DFT results

Y3Ni2IrIn3 in P-62m, no. 189
functional: DFT-r2SCAN
N_4d(E_F) of Y in states/(eV·Y atom): 1.03
N_3d(E_F) of Ni in states/(eV·Ni atom): 0.47
N_5d(E_F) of Ir in states/(eV·Ir atom): 0.51
N_5s(E_F) of In in states/(eV·In atom): 0.032
N_5p(E_F) of In in states/(eV·In atom): 0.69

La3Ru4Sn13 in Pm-3n
functional: DFT-r2SCAN
N_5d(E_F) of La in states/(eV·La atom): 0.36
N_4f(E_F) of La in states/(eV·La atom): 0.10
N_4d(E_F) of Ru in states/(eV·Ru atom): 0.45
N_5s(E_F) of Sn in states/(eV·Sn atom): 0.057
N_5p(E_F) of Sn in states/(eV·Sn atom): 0.32

ScZr3O in Pm-3m, no. 221
functional: DFT-r2SCAN
N_3d(E_F) of Sc in states/(eV·Sc atom): 1.22
N_4d(E_F) of Zr in states/(eV·Zr atom): 0.99
N_2p(E_F) of O in states/(eV·O atom): 0.071

Y2Pd3CuSi4 in P-4m2, no. 115
functional: DFT-r2SCAN
N_4d(E_F) of Y in states/(eV·Y atom): 0.51
N_4d(E_F) of Pd in states/(eV·Pd atom): 0.16
N_3d(E_F) of Cu in states/(eV·Cu atom): 0.12
N_3p(E_F) of Si in states/(eV·Si atom): 0.29

Ba3Pt2Sn3 in Cmcm
functional: DFT-r2SCAN
N_5d(E_F) of Ba in states/(eV·Ba atom): 0.45
N_5d(E_F) of Pt in states/(eV·Pt atom): 0.27
N_5s(E_F) of Sn in states/(eV·Sn atom): 0.021
N_5p(E_F) of Sn in states/(eV·Sn atom): 0.56

Sr4Rh in Cmce, no. 64
functional: r2SCAN+rVV10
N_4d(E_F) of Sr in states/(eV·Sr atom): 0.63
N_4d(E_F) of Rh in states/(eV·Rh atom): 0.13

Rh4PdB2 in Ima2, no. 46
functional: DFT-r2SCAN
N_4d(E_F) of Rh in states/(eV·Rh atom): 1.35
N_4d(E_F) of Pd in states/(eV·Pd atom): 0.60
N_2p(E_F) of B in states/(eV·B atom): 0.076

TaCrPt6 in P4/mmm, no. 123
functional: DFT-r2SCAN
N_5d(E_F) of Ta in states/(eV·Ta atom): 0.24
N_3d(E_F) of Cr in states/(eV·Cr atom): 1.09
N_5d(E_F) of Pt in states/(eV·Pt atom): 0.54

HfZrRh2 in Cmcm, no. 63
functional: DFT-r2SCAN
N_5d(E_F) of Hf in states/(eV·Hf atom): 0.27
N_4d(E_F) of Zr in states/(eV·Zr atom): 0.36
N_4d(E_F) of Rh in states/(eV·Rh atom): 0.22

Y5AuSe4 in I4/m, no. 87
functional: DFT-r2SCAN
N_4d(E_F) of Y in states/(eV·Y atom): 0.40
N_5d(E_F) of Au in states/(eV·Au atom): 0.036
N_4p(E_F) of Se in states/(eV·Se atom): 0.043

In2Ga5Sn2 in C2/m, no. 12
functional: DFT-r2SCAN
N_5s(E_F) of In in states/(eV·In atom): 0.12
N_5p(E_F) of In in states/(eV·In atom): 0.23
N_4s(E_F) of Ga in states/(eV·Ga atom): 0.083
N_4p(E_F) of Ga in states/(eV·Ga atom): 0.27
N_5s(E_F) of Sn in states/(eV·Sn atom): 0.080
N_5p(E_F) of Sn in states/(eV·Sn atom): 0.38

SnP15 in P-1, no. 2
functional: r2SCAN+rVV10
N_5s(E_F) of Sn in states/(eV·Sn atom): 0.004
N_5p(E_F) of Sn in states/(eV·Sn atom): 0.49
N_3p(E_F) of P in states/(eV·P atom): 0.073

CuZnIn2 in Amm2, no. 38
functional: DFT-r2SCAN
N_3d(E_F) of Cu in states/(eV·Cu atom): 0.071
N_3d(E_F) of Zn in states/(eV·Zn atom): 0.008
N_5s(E_F) of In in states/(eV·In atom): 0.093
N_5p(E_F) of In in states/(eV·In atom): 0.33

CaAuZnAl2 in I4mm
functional: DFT-r2SCAN
N_3d(E_F) of Ca in states/(eV·Ca atom): 0.40
N_5d(E_F) of Au in states/(eV·Au atom): 0.083
N_3d(E_F) of Zn in states/(eV·Zn atom): 0.012
N_3p(E_F) of Al in states/(eV·Al atom): 0.43

C15 HfW2 in Fd-3m
functional: DFT-r2SCAN
N_5d(E_F) of Hf in states/(eV·Hf atom): 0.27
N_5d(E_F) of W in states/(eV·W atom): 0.34

LiSc2Ir in Fm-3m, no. 225
functional: DFT-r2SCAN
N_3d(E_F) of Sc in states/(eV·Sc atom): 0.74
N_5d(E_F) of Ir in states/(eV·Ir atom): 0.11

Ba2Au6GaBi in C2/m, no. 12
functional: DFT-r2SCAN
N_5d(E_F) of Ba in states/(eV·Ba atom): 0.53
N_5d(E_F) of Au in states/(eV·Au atom): 0.10
N_4s(E_F) of Ga in states/(eV·Ga atom): 0.12
N_4p(E_F) of Ga in states/(eV·Ga atom): 0.59
N_6s(E_F) of Bi in states/(eV·Bi atom): 0.027
N_6p(E_F) of Bi in states/(eV·Bi atom): 0.57

V2Fe3Ge in P63/mmc, no. 194
functional: DFT-r2SCAN
N_3d(E_F) of V in states/(eV·V atom): 1.31
N_3d(E_F) of Fe in states/(eV·Fe atom): 0.61
N_4s(E_F) of Ge in states/(eV·Ge atom): 0.022
N_4p(E_F) of Ge in states/(eV·Ge atom): 0.21

Mg12Ag6Al in R-3, no. 148
functional: DFT-r2SCAN
N_4d(E_F) of Ag in states/(eV·Ag atom): 0.024
N_3p(E_F) of Al in states/(eV·Al atom): 0.52

La2FeIn8 in P4/mmm
functional: DFT-r2SCAN
N_5d(E_F) of La in states/(eV·La atom): 0.41
N_4f(E_F) of La in states/(eV·La atom): 0.087
N_3d(E_F) of Fe in states/(eV·Fe atom): 0.74
N_5s(E_F) of In in states/(eV·In atom): 0.046
N_5p(E_F) of In in states/(eV·In atom): 0.19

CrPd3Cu2 in Cmmm, no. 65
functional: DFT-r2SCAN
N_3d(E_F) of Cr in states/(eV·Cr atom): 0.94
N_4d(E_F) of Pd in states/(eV·Pd atom): 0.41
N_3d(E_F) of Cu in states/(eV·Cu atom): 0.19

Y6Al2Sn in Immm, no. 71
functional: DFT-r2SCAN
N_4d(E_F) of Y in states/(eV·Y atom): 0.82
N_3p(E_F) of Al in states/(eV·Al atom): 0.25
N_5s(E_F) of Sn in states/(eV·Sn atom): 0.014
N_5p(E_F) of Sn in states/(eV·Sn atom): 0.11

Fe4Au in I4/m, no. 87
functional: DFT-r2SCAN
N_3d(E_F) of Fe in states/(eV·Fe atom): 0.56
N_5d(E_F) of Au in states/(eV·Au atom): 0.15

ScRu6Al5 in Immm, no. 71
functional: DFT-r2SCAN
N_3d(E_F) of Sc in states/(eV·Sc atom): 0.24
N_4d(E_F) of Ru in states/(eV·Ru atom): 1.46
N_3p(E_F) of Al in states/(eV·Al atom): 0.19

MnPd5Sn in P4/mmm, no. 123
functional: DFT-r2SCAN
N_3d(E_F) of Mn in states/(eV·Mn atom): 0.22
N_4d(E_F) of Pd in states/(eV·Pd atom): 0.31
N_5s(E_F) of Sn in states/(eV·Sn atom): 0.081
N_5p(E_F) of Sn in states/(eV·Sn atom): 0.39

CaSc4Ni5 in P4/mmm, no. 123
functional: DFT-r2SCAN
N_3d(E_F) of Ca in states/(eV·Ca atom): 0.43
N_3d(E_F) of Sc in states/(eV·Sc atom): 0.50
N_3d(E_F) of Ni in states/(eV·Ni atom): 0.37

BaSrSb in P4/nmm, no. 129
functional: r2SCAN+rVV10
N_5d(E_F) of Ba in states/(eV·Ba atom): 0.092
N_4d(E_F) of Sr in states/(eV·Sr atom): 0.062
N_5s(E_F) of Sb in states/(eV·Sb atom): 0.012
N_5p(E_F) of Sb in states/(eV·Sb atom): 0.079

Rh2SnTe in P21/c
functional: DFT-r2SCAN
N_4d(E_F) of Rh in states/(eV·Rh atom): 0.53
N_5s(E_F) of Sn in states/(eV·Sn atom): 0.052
N_5p(E_F) of Sn in states/(eV·Sn atom): 0.17
N_5s(E_F) of Te in states/(eV·Te atom): 0.061
N_5p(E_F) of Te in states/(eV·Te atom): 0.28

Ba2AgGa in P4/mmm, no. 123
functional: DFT-r2SCAN
N_5d(E_F) of Ba in states/(eV·Ba atom): 0.45
N_4d(E_F) of Ag in states/(eV·Ag atom): 0.030
N_4s(E_F) of Ga in states/(eV·Ga atom): 0.037
N_4p(E_F) of Ga in states/(eV·Ga atom): 0.82

Y3Ag2Al9 in Immm, no. 71
functional: DFT-r2SCAN
N_4d(E_F) of Y in states/(eV·Y atom): 0.60
N_4d(E_F) of Ag in states/(eV·Ag atom): 0.059
N_3p(E_F) of Al in states/(eV·Al atom): 0.16

La3Mg7Al4 in C2/m, no. 12
functional: DFT-r2SCAN
N_5d(E_F) of La in states/(eV·La atom): 0.77
N_4f(E_F) of La in states/(eV·La atom): 0.061
N_3p(E_F) of Al in states/(eV·Al atom): 0.37

AlAm3S6 in Cmc21, no. 36
functional: DFT-r2SCAN
N_3p(E_F) of Al in states/(eV·Al atom): 0.013
N_6d(E_F) of Am in states/(eV·Am atom): 0.049
N_5f(E_F) of Am in states/(eV·Am atom): 1.01
N_3p(E_F) of S in states/(eV·S atom): 0.11